1. Rb2NaIrCl6 (P-3m1), (11-20) surface, 14.0 Å film: rVV10 (remark: doubtful: it includes the strain energy of another functional's geometry) surface energy 0.2 J/m^2
2. BaGe₂YZn₂(112̄0) surface (P3̄m1, no. 164), film 8.5 angstroms in thickness: DFT (PBEsol) surface energy 1.0 J/m^2
3. AlMg₃Zn(110) surface (C2/m, no. 12), film 4.2 angstroms in thickness: DFT (PBEsol) surface energy 0.8 J/m^2
4. rutile MoO₂(110) surface, film 9.8 angstroms in thickness: DFT (PBEsol) (remark: doubtful) surface energy 1.0 J/m^2
5. Pd₃Ti₂(100) surface (Cmcm, no. 63), film 7.0 angstroms in thickness: DFT (r2SCAN) surface energy 1.9 J/m^2
6. Au₂Sn₃(101̄1) surface (R3̄c, no. 167), film 11.7 angstroms in thickness: DFT-LDA (remark: doubtful: it includes the strain energy of another functional's geometry) surface energy 0.6 J/m^2
7. LaYAgZn (P4mm), (110) surface, 7.7 Å film: DFT (PBEsol) surface energy 1.0 J/m^2
8. Al₂Co₃Ti₂(112̄0) surface (R3m, no. 160), film 6.9 angstroms in thickness: DFT (r2SCAN) (remark: doubtful: the cells may differ in a second way, such as a distortion that only some of them made, so their differences needn't come from the stated change) surface energy 1.5 J/m^2